Calculated properties

Within r2SCAN, a (112̄0)-oriented surface of CuNi [No. 187] (film thickness 8.6 Å) (remark: doubtful) is found to have a work function φ of 4.54 eV.

A (001)-oriented film of manganese phosphide (thickness: approx. 9 Å) was studied in PBEsol, where its work function φ equals 5.01 eV.